DFT results

* WSnMo2S8 (space group P-6m2): r2SCAN+D3(BJ) (remark: doubtful: the gap is so narrow that the bands may be crossed or inverted) computed lowest direct band-gap energy E_dir 1.280 eV
* BaPdAgGa (space group R3m): DFT-HSE06 ΔHf -0.5 eV/atom